Simulation summary

Formula & Symmetry & System & Method & Result \\
\hline
Co$_4$Ge$_2$Ni$_3$ & P$\bar{3}$m1, no. 164 & - & GGA-PBEsol & net magnetic moment 0.50 μB per atom \\
Ag$_2$BaS$_3$SeSi & Cm, no. 8 & - & HLE16 & mean electron effective mass 0.32 electron masses \\
BrCl$_5$GaLuRb$_2$ & P1, no. 1 & - & GGA-PBEsol & density 3.594 g/cm³; mean distance to the nearest neighbour 2.754 Å; lattice constant a 7.377 Å; lattice constant b 7.453 Å; lattice constant c 7.685 Å; mean distance from Br to its 2 nearest neighbours 2.867 Å \\
beta1-Cu3Al & Fm-3m & +0.75% uniaxial strain along [111] & PET-OMat-S (machine-learned potential) & volume 12.4 Å³ per atom \\
CN$_2$Ta$_3$ & Amm2, no. 38 & - & optB86b-vdW & density of states within about 0.2 eV of the Fermi level 0.226 states/eV per atom \\
GeLi$_2$Te$_4$Zn & I$\bar{4}$, no. 82 & - & r²SCAN & volume 30.0 Å³ per atom \\
Au$_4$Rb$_4$SSe$_3$ & Imm2, no. 44 & - & TASK & hole mass (harmonic mean over directions) 1.027 m_e \\
K2ZnSnSeTe3 & Cm & - & GGA-PBEsol & calculated band gap 0.00 eV \\